Computed values

PET-OMAD-S (machine-learned potential) gives SnPbMg2Se2Te2 in P3m1 a V/N of 31 Å^3/atom.